Computed values

GeMnO3 ilmenite (10-11) surface, O-terminated, with Ge beneath
functional: r²SCAN+U
atom-projected moment m of the Mn atoms closest to the surface: 4.05 Bohr magnetons

Cl7Mn2Rb3 (101) surface (I4/mmm), terminated by half a plane of Cl, with MnCl, Cl and Rb beneath
functional: r²SCAN+U+rVV10
atom-projected moment m of the Mn atoms closest to the surface: 4.30 Bohr magnetons

RbGd2CuSe4 (Cmcm), (001) surface, ending in half a plane of RbCuSe over Se
functional: r²SCAN+rVV10
atom-projected moment m of the Gd atoms closest to the surface: 6.98 Bohr magnetons

CuGe2MnSr (001) surface (I-4m2), terminated by half a plane of Sr, with Ge beneath
functional: r²SCAN
atom-projected moment m of the Mn atoms closest to the surface: 3.63 Bohr magnetons